First-principles data

nitrogen vacancy (V_N) in the vicinity of the SiO₂/GaN(11̄00) interface, 1.7 Å into the GaN from interface 1, at a site bonded to 4 Ga / HSE (remark: one site in one model; this method missed its lab check) / a_iso (69Ga, atom with the most spin, q = -2) 2421.6 MHz
V_As near the interface of coherently strained In₀.₅Al₀.₅As on In₀.₅Ga₀.₅As(001), 6.6 Å into the In0.5Ga0.5As from interface 1, at a site bonded to 2 Ga + 2 In / HSE (remark: one site in one model; this method missed its lab check) / a_iso (69Ga, atom with the most spin, q = -2) 796.9 MHz
Sn on Ga's site with added H near the interface of amorphous SiO2 on β-Ga2O3(-201), 2.6 Å into the β-Ga2O3 from interface 1 / HSE (remark: one site in one model; its depth differs with its charge; this method missed its lab check) / a_iso (69Ga, atom with the most spin, q = +1) 5936.7 MHz
N vacancy with 2 H atoms added near the interface between Si₃N₄ and the polar faces of GaN, 1.5 Å into the amorphous Si3N4 from interface 1, the Ga face, (0001), of GaN against Si3N4 / HSE (remark: one site in one model; the passivant doesn't stay bonded at the defect; the defect moves or rebonds away from this site; this method missed its lab check) / a_iso (69Ga, atom with the most spin, q = +2) 1257.8 MHz
oxygen vacancy with an added hydrogen atom near the interface of Al₂O₃ deposited on GaN(0001), 1.1 Å into the amorphous Al2O3 from interface 1, the Ga face, (0001), of GaN against Al2O3 / HSE (remark: one site in one model; the passivant doesn't stay bonded at the defect; this method missed its lab check) / a_iso (69Ga, atom with the most spin, q = +2) 1659.4 MHz
As vacancy with added O near the Al₂O₃/Ga-terminated GaAs(001) interface, 1.7 Å into the GaAs from interface 1, the upper cation-terminated (001) face of GaAs against Al2O3 / HSE (remark: one site in one model; this method missed its lab check) / a_iso (69Ga, atom with the most spin, q = 0) 3148.2 MHz
near-interface V_In at the cation-terminated In₀.₅Ga₀.₅As(001)/Al₂O₃ interface, 9.3 Å into the In0.5Ga0.5As from interface 2, the lower cation-terminated (001) face of In0.5Ga0.5As against Al2O3, at a site bonded to 4 As / HSE (remark: one site in one model; the defect moves or rebonds away from this site; this method missed its lab check) / a_iso (69Ga, atom with the most spin, q = 0) 1327.8 MHz